Q: What does CCSD(T)//ωB97X-D3(BJ) give for F atom loss from gaseous ReF<sub>2</sub> to form ReF (remark: not checked against measurements; a ground state's spin is unsure)?
A: The 0 K bond dissociation energy is 5.33 eV.

Task: estimate the rev-vdW-DF2//r²SCAN+rVV10 result for the reaction [C4H10O3Si]H* + HfCp(NMe2)3 → [C4H10O3Si]Hf(C5H5)(NMe2)2* + HNMe2 (HfCp(NMe2)3 = (cyclopentadienyl)tris(dimethylamido)hafnium) at a full inhibitor layer of butyltrihydroxysilane (bound by Si(nBu)(OH)3 + OH* → SiC4H11O3* + H2O; 4.2 per nm²) on amorphous HfO<sub>2</sub> with 6.7 OH/nm² (1.19 nm² surface unit cell) (remark: not checked against measurements; one patch of a glass that a learned potential made; the reference layer relaxed to a lower form; the separated products may be too high).
Answer: ΔE, separated reactants → separated products -0.44 eV

Task: estimate the DD-PBE0 + transition-state theory with r²SCAN prefactors result for interstitial H in amorphous Ga-Zn oxide (Ga:Zn = 5:1) (174-atom sample no. 3) (remark: a learned potential made the glass; the activation energy is too high, to judge by measurements).
Answer: Arrhenius activation energy of the defect diffusivity (q = +1, 100–400 °C) 1.43 eV and Arrhenius pre-exponential of the diffusivity as log10(D<sub>0</sub> in cm²/s), q = +1, T = 100–400 °C -0.9

Task: estimate the LAK on r²SCAN geometries result for an O atom (bonded to 4 Zn; 2.97 Å from the defect) at an O vacancy (charge +2; the missing O was bonded to 3 In and 2 Zn; nearest metals In at 2.5 Å, In at 2.5 Å, Zn at 2.5 Å, In at 2.6 Å and Zn at 2.7 Å) in amorphous In-Zn oxide (In:Zn = 1:5) (remark: such values missed their lab check; a learned potential made the glass).
Answer: ¹⁷O quadrupole coupling C_Q (eQV_zz/h) 4.06 MHz

Q: What does RPBE//rev-vdW-DF2 give for Al(N(CH3)2)Cp adsorbed on Al/Ni-terminated NiAl(110) (remark: the same calculation in rev-vdW-DF2 missed its lab check)?
A: The ΔE<sub>form</sub> (ref. Al(s), CH<sub>4</sub>(g), NH<sub>3</sub>(g), H<sub>2</sub>(g)) is 7.95 eV.

Task: estimate the r²SCAN+rVV10 result for one H2 molecule in amorphous SiOₓ with x = 1.5 (modelled as Si44O66) (at one cell's bottleneck, in a ring of 7 Si and 7 O atoms, centred 2.29 Å from the nearest atom of the undisturbed glass, closest contact H to O 2.36 Å) (remark: not checked against measurements; the glass is a bond-switching model).
Answer: permeation barrier (highest point on the lowest-barrier path through the glass, relative to the free gas) 0.30 eV, migration barrier from the lowest-energy site to the highest saddle point on the most favorable path through the glass 0.44 eV and zero-point energy correction to the permeation barrier 0.10 eV

Task: estimate the transition-state theory on ωB97M-V//r²SCAN+rVV10 result for the reaction O-[C4H12NSi]* + HfCpCl3 → O-Hf(C5H5)Cl2* + [C4H12NSi]Cl (HfCpCl3 = trichloro(cyclopentadienyl)hafnium) at a full inhibitor layer of bis(dimethylamino)dimethylsilane (bound by SiMe2(NMe2)2 + H* → SiC4H12N* + C2H7N; 2.1 per nm²), less one molecule per cell, on amorphous SiO<sub>2</sub> with 4.1 OH/nm² (surface cell area 1.45 nm², p = 10 Pa) (remark: not checked against measurements; one patch of a glass that a learned potential made; the reference layer relaxed to a lower form; the slab has a lower form; with estimated vibrations).
Answer: log10(r<sub>net</sub> / s⁻¹) per site at 150 °C, competing reactions neglected -11.6, log10(r<sub>net</sub> / s⁻¹) per site at 250 °C, competing reactions neglected -9.6 and log10(r<sub>net</sub> / s⁻¹) per site at 350 °C, competing reactions neglected -8.3

Task: estimate the LAK on r²SCAN geometries result for an O atom (bonded to 1 In and 3 Ga; 3.67 Å from the defect) at interstitial H (charge -1; as a hydroxyl; nearest metals Ga at 2.4 Å, Zn at 2.5 Å, Zn at 2.9 Å, Zn at 2.9 Å and Ga at 3.1 Å) in amorphous phase of InGaZnO<sub>4</sub> (3 K/ps quench) (remark: such values missed their lab check; a learned potential made the glass; metals trap two of the electrons, and in HSE06 such forms are almost never as stable as charge +1).
Answer: ¹⁷O quadrupole coupling C_Q (eQV_zz/h) -3.11 MHz

Task: estimate the DD-r²SCAN result for an Ag substitutional in Si (net magnetization 1 μB (q = 0), 2 μB (q = -1)) (remark: the spin is unsure).
Answer: ΔQ in the one-dimensional configuration coordinate diagram (0/-1) 1.67 amu^½ Å and peak atomic displacement for the 0/-1 charge-state pair 0.10 angstrom

Q: What does transition-state theory with Eckart tunneling on ωB97M-V//ωB97X-D3(BJ) give for the gas-phase reaction Si(OCH3)3(CH2CH2CH3) + Si(OH)3(Si(OH)3) → Si(OCH3)2(Si(OH)3)(CH2CH2CH3) + Si(OH)3(OCH3) (second reactant: a molecular model of an oxygen vacancy, which is an Si-Si bond; surface modeled: silica) (remark: not checked against measurements)?
A: The decadic logarithm of the fraction of reactive collisions in the infinite-pressure limit at 100 °C is -26.0, the decadic logarithm of the fraction of reactive collisions in the infinite-pressure limit at 200 °C is -22.5, the decadic logarithm of the fraction of reactive collisions in the infinite-pressure limit at 300 °C is -20.2 and the decadic logarithm of the fraction of reactive collisions in the infinite-pressure limit at 400 °C is -18.5.

Q: What does DFT-r2SCAN give for interstitial Cu in TiAlN2 in I41/amd (an ordered alloy) (remark: not checked against measurements)?
A: The E<sub>sol</sub>(Cu) vs. bulk Cu is 7.88 eV.

Task: estimate the r²SCAN ΔSCF on r²SCAN+rVV10 geometries result for a surface Mo atom (bonded to 10 Mo, and to O and Mo of the adsorbate; level with the adsorbate-free surface's top heavy atom) beside reacted MoOCl4 (split into ClMoO (on Mo) and 3 × Cl (on Mo)) on bare Mo(110) slab (surface concentration Γ = 0.89 nm⁻²) (remark: its lab check passed, but had no case like this; other products may be lower).
Answer: Mo 3d5/2 core-electron binding energy (CEBE) from E<sub>F</sub> on a scale anchored to one measured line 227.74 eV, Mo 3d5/2 binding energy shift relative to the substrate peak -0.16 eV, initial-state part of BE(Mo 3d5/2) − BE(substrate Mo 3d5/2) -0.21 eV and core-hole screening contribution to the Mo 3d5/2 BE shift relative to the substrate signal 0.05 eV

Q: What does B2GP-PLYP-D3(BJ)//ωB97X-D3(BJ) give for gaseous AlH2(NH2) (name: amidodihydridoaluminium)?
A: The ionisation energy (vertical) is 10.06 eV.

Task: estimate the PBE0-D3(BJ)//ωB97X-D3(BJ) result for the reactant complex of the gas-phase reaction CH3CH2SH + Si(OH)3(Si(OH)3) → SiH(OH)3 + Si(OH)3(SCH2CH3) (singlet; second reactant: a molecular model of an oxygen vacancy, which is an Si-Si bond; surface modeled: silica) (remark: not checked against measurements).
Answer: enthalpy change from the free reactants at 298 K -29.4 kJ/mol

Task: estimate the B3LYP-D4/C-PCM result for the third transition state in the aqueous cleavage of the Ge-O bond of Ge(OH)3-OGe(OH)3 (a cluster model of GeO2) by HCl (3 further explicit waters, etchant at 1 mol/L, its parts already together, associative path; at this point: Ge-O breaks).
Answer: Ge-O bond distance (bond to the leaving group) 2.361 angstrom and imaginary frequency magnitude 79 cm-1

Task: estimate the DFT-r2SCAN result for an O atom (bonded to 3 In and 1 Zn; 3.04 Å from the defect) at an O vacancy (charge 0; the missing O was bonded to 3 In and 1 Ga; nearest metals Ga at 1.8 Å, In at 2.0 Å, In at 2.4 Å, In at 2.5 Å and Ga at 3.5 Å) in amorphous In-Ga-Zn oxide (In:Ga:Zn = 2:1:2) (remark: such values missed their lab check; a learned potential made the glass).
Answer: ¹⁷O quadrupole coupling C_Q (eQV_zz/h) 3.13 MHz and quadrupole asymmetry parameter η 0.28

Q: What does HSE06 on r²SCAN geometries give for a Ga atom (bonded to 4 O; to 5 O without the defect; 3.98 Å from the defect) at an O vacancy (charge 0; the missing O was bonded to 2 In and 1 Zn; nearest metals In at 2.0 Å, Zn at 2.1 Å, In at 2.6 Å, In at 2.7 Å and Ga at 3.4 Å) in non-crystalline In–Ga–Zn oxide with [In]:[Ga]:[Zn] = 3:1:1 (remark: such values missed their lab check; a learned potential made the glass; it may ionize in a larger cell; the sign means little, as η is near 1)?
A: The ⁷¹Ga quadrupole coupling constant (C_Q) is 13.9 MHz.

Q: What does DFT-r2SCAN give for an O atom (bonded to 3 In; 2.67 Å from the defect) at interstitial H (charge -1; as a hydroxyl; nearest metals Zn at 2.6 Å, Ga at 2.6 Å, In at 2.8 Å, Ga at 2.9 Å and Zn at 3.3 Å) in amorphous In-Ga-Zn oxide (In:Ga:Zn = 3:2:1) (remark: not checked against measurements; a learned potential made the glass; metals trap two of the electrons, and in HSE06 such forms are almost never as stable as charge +1; includes a lasting rearrangement of the glass; without the cell's charged background, about 0.2 eV higher per unit of positive charge; with the core hole its sign may differ)?
A: The O 1s binding energy shift in the initial-state approximation, relative to the O mean in the pristine film is -0.51 eV and the O 1s binding energy shift in the initial-state approximation, relative to the same atom without the defect is 0.16 eV.

Q: What does optB88-vdW//rev-vdW-DF2 give for cleavage of bromine from surface-bound SiBr<sub>2</sub>CH<sub>3</sub>, with SiBrCH<sub>3</sub> and Br both staying adsorbed, on Mo<sub>3</sub>Si(110) terminated by silicon (remark: the same calculation in rev-vdW-DF2 missed its lab check)?
A: The activation energy from the adsorbed reactant is 0.21 eV.

Q: What does optB88-vdW//rev-vdW-DF2 give for the surface reaction Rh(C<sub>2</sub>H<sub>5</sub>)(CO)<sub>2</sub>_ads → Rh(C<sub>2</sub>H<sub>4</sub>)(CO)<sub>2</sub>_ads + H_ads on RhAl(110), Al/Rh termination (remark: this method puts whole depositions too far uphill)?
A: The energy of reaction with all species adsorbed separately is -0.52 eV.

Q: What does transition-state theory on HSE06-D3(BJ)//r²SCAN+rVV10 with a ωB97M-V cluster correction give for the reaction SiHCl3(g) → SiHCl2* + Cl* (dissociative adsorption) at the two atoms of one dimer (bare Ge and bare Ge) on otherwise H-covered Si0.5Ge0.5(001)-2×1, strained to the lattice of Si (−2.0%) (2.36 nm² cell) (remark: r2SCAN+rVV10 missed its lab check on barriers; one random arrangement of the alloy)?
A: The log10 of the rate constant in s⁻¹ from the adsorbed state at 800 °C is 8.9 and the log10 of the rate constant in s⁻¹ from the adsorbed state at 1000 °C is 9.3.

Q: What does TASK give for nitrogen on the oxygen site with added hydrogen near the interface of a-Al<sub>2</sub>O<sub>3</sub> on a-InGaZn<sub>4</sub>O<sub>7</sub> (6.4 Å into the a-InGaZn<sub>4</sub>O<sub>7</sub> from interface 1) (remark: one site in one model; a metastable level in HSE06; the glass itself may hold the carrier; includes a wider rearrangement of the stack; its depth differs with its charge; the same calculation in HSE06 missed its lab check)?
A: The E(+3/+2) − E<sub>V</sub>, with E<sub>V</sub> of amorphous InGaZn<sub>4</sub>O<sub>7</sub> is 0.31 eV.

Q: What does harmonic transition-state theory on optB88-vdW//rev-vdW-DF2 give for scission of surface-bound SiClCH₂CHCH₂ into surface-bound CH₂CHCH₂ and SiCl on the Ni/Si termination of NiSi(111) (remark: the same calculation in rev-vdW-DF2 missed its lab check on barriers; the surface itself rearranges)?
A: The log10 k<sub>fwd</sub> (s⁻¹) at 200 °C is 3.7, the log10 k<sub>fwd</sub> (s⁻¹) at 300 °C is 5.5 and the log10 k<sub>fwd</sub> (s⁻¹) at 400 °C is 6.8.

Task: estimate the r²SCAN ΔSCF on r²SCAN+rVV10 geometries result for a Cl atom (bonded to Mo, and to Ti of the surface; Cl-Mo 2.61 Å, Cl-surface Ti 2.39 Å) of intact adsorbed MoOCl4 on (111)-oriented TiN with O on every N site of the next growth layer and H attached to one of every three such O atoms (surface concentration Γ = 1.08 nm⁻²) (remark: its lab check passed, but had no case like this; an idealized termination; a bond of the surface opens).
Answer: Cl 2p3/2 core-electron binding energy (CEBE) from E<sub>F</sub> on a scale anchored to one measured line 198.52 eV

Q: What does r²SCAN+rVV10 give for atomic Cl adsorbed on hydroxylated β-Ga2O3(010), with 5.8 terminal OH and 5.8 bridging OH per nm² (at an adsorbate coverage of 0.73 per square nanometre) (remark: not checked against measurements)?
A: The energy of adsorption, negative when adsorption is favorable is -1.00 eV and the ΔE<sub>ads</sub> relative to ½ Cl<sub>2</sub>(g) is 0.31 eV.

Task: estimate the transition-state theory on rev-vdW-DF2//r²SCAN+rVV10 result for the reaction N-H* + HfI4 → N-HfI3* + HI at a full inhibitor layer of butanal (bound by butanal → C4H8O*; 0.9 per nm²) on amorphous Si3N4 with 4.3 NH2 and 4.3 NH per nm² (1.16 nm² cell, gas at 10 Pa) (remark: not checked against measurements; its edge-sharing tetrahedra may be unusually reactive; one patch of a glass that a learned potential made; other bonds change too; the slab has a lower form; with estimated vibrations).
Answer: log10 of the rate constant of the reverse reaction in s⁻¹ at 250 °C 7.9, Arrhenius activation energy for desorption of the gaseous product at 250 °C 0.69 eV and log10 k<sub>des</sub> (k<sub>des</sub> in s⁻¹) for the gaseous product at 250 °C 9.2

Task: estimate the HSE06 on r²SCAN+rVV10 geometries result for polar orthorhombic (Pca21) HfO2 with uncompensated vacancies on 1.56% of the O sites ((001) film at -2% biaxial strain, Hf32O63 cell, lowest unconstrained path found for polarization reversal in 32 formula units).
Answer: calculated band gap (at the transition state) 2.8 eV

Q: What does PBE0-D3(BJ)//ωB97X-D3(BJ) give for electron-impact production of S⁺ from gaseous AuS with neutral Au and 2 free electrons in the final state (remark: not checked against measurements; includes a large, rough spin-orbit shift)?
A: The thermodynamic threshold energy at 0 K is 13.15 eV.

Task: estimate the DFT-r2SCAN result for an In atom (neighbours O at 2.07, 2.08, 2.13, 2.17 and 2.31 Å; nearest metal Ga at 3.01 Å; 2.65 Å from the defect) at interstitial H (charge 0; as a hydroxyl; nearest metals Ga at 2.4 Å, Ga at 2.6 Å, In at 2.7 Å, In at 2.8 Å and Ga at 2.8 Å) in amorphous In-Ga oxide (In:Ga = 1:1) (remark: not checked against measurements; a learned potential made the glass; this method's Ga and In couplings were 30 to 70% too small in two measured radicals; the isotropic part lacks core polarization; this form is never the stable one in HSE06).
Answer: ¹¹⁵In hyperfine tensor average (A<sub>xx</sub> + A<sub>yy</sub> + A<sub>zz</sub>)/3 384 MHz, principal value of A(¹¹⁵In) with the smallest magnitude 358 MHz, principal ¹¹⁵In hyperfine coupling constant of intermediate magnitude 363 MHz and principal ¹¹⁵In hyperfine coupling constant of greatest magnitude 432 MHz

Task: estimate the r²SCAN+rVV10 result for the band of the antisymmetric Si-H stretch of SiH3 bonded to Ge (4 modes per cell) at the reacting site after the step Si2H6(g) → SiH3* + SiH3* (at the two atoms of one dimer (bare Ge and bare Ge)) on otherwise H-passivated Ge(001)-(2×1) surface (2.6 nm² supercell) (remark: the product may have lower forms).
Answer: lowest harmonic frequency in the band 2211 cm-1 and ν̃_harm of the band's highest-wavenumber component 2217 cm-1

Task: estimate the PBE0-D3(BJ) result for the gas-phase reaction SiF4(NCMe) → SiF4 + MeCN (NCMe: acetonitrile) (remark: not checked against measurements; a ligand is only loosely held).
Answer: bond strength as the dissociation enthalpy at T = 298 K 11.0 kJ/mol and ΔS<sub>rxn</sub> at 298 K and 1 bar 104 J/(mol K)

Task: estimate the HSE06-D3(BJ)//r²SCAN+rVV10 result for the reaction [C2H5O]* + Mo(CO)6 → [C2H5O]Mo(CO)5* + CO at a full inhibitor layer of ethanol (bound by EtOH + OH* → C2H5O* + H2O; 5.4 per nm²), less one molecule per cell, on amorphous Al<sub>2</sub>O<sub>3</sub> with 7.2 OH/nm² (1.11 nm² surface unit cell) (remark: not checked against measurements; one patch of a glass that a learned potential made; the slab has a lower form).
Answer: TS energy relative to separated reactants 1.09 eV, activation energy from the adsorbed state 1.89 eV, reaction energy from the separated reactants to the adsorbed products 0.46 eV and ΔE, separated reactants → separated products 0.47 eV